First-principles data

With HSEsol, we obtain for HeZnTe (F-43m) a calculated smallest direct gap of 2.84 eV, a mass density of 5.46 g/cm^3 and a formation energy with respect to competing phases of 145 meV per atom.
With PBEsol+DMFT at 600 K with a fixed double counting, we obtain for ThCr2Si2-type TlCo2S2 (#139) (double counting: fixed, kelvin: 600) a magnetic-ion contribution to the states at the poorer edge of the DMFT gap (0 if there is no gap or a wide band sets it) of 0.0 % and an average long-lived magnetic moment of the Co atoms from DMFT of 1.1 Bohr magnetons.
Calculations on Zr5CuAs3 (#193) with DFT-PBE yield a formation energy of -0.88 eV per atom.
Calculations on Rb2ReI2Br4 (#87) with r²SCAN+rVV10 yield a formation energy of -1.08 eV per atom.
Calculations on Co2NiAl (#123) with DFT (r2SCAN) yield a maximum local moment m_max of 1.72 Bohr magnetons, a magnetic polarization J of 0.00 T, an absolute DOS spin polarization at EF of 0.0 % and an energy of the lowest non-ferromagnetic order relative to the ferromagnetic state of -2 meV per magnetic atom.
With r²SCAN+rVV10, we obtain for LiNiSe2 (#164) a net magnetization of 0.25 Bohr magnetons per atom.
Calculations on Pb2Th5O12 (#12) (no spin) with r²SCAN+rVV10 yield a volume of 16.4 Å³/atom.
With r²SCAN+rVV10, we obtain for CsRbAu2 (#123) a mass density of 7.34 g/cm^3 and a cohesive energy per atom of 2.59 eV per atom.
With r²SCAN+U, we obtain for Ca2FeO4 (#14) (remark: the magnetic order is undecided) a maximum local moment m_max of 3.37 Bohr magnetons, a magnetic polarization J of 0.56 T and an energy of the lowest non-ferromagnetic order relative to the ferromagnetic state of 0.0 meV per magnetic atom.
With DFT (r2SCAN), we obtain for LaBeB (#194) a volume of 16.5 Å³/atom.
With DFT (r2SCAN), we obtain for WNiIr (#44) a volume of 13.5 Å³/atom.
With DFT (r2SCAN), we obtain for SrPdSnF (#129) a volume of 21.4 Å³/atom.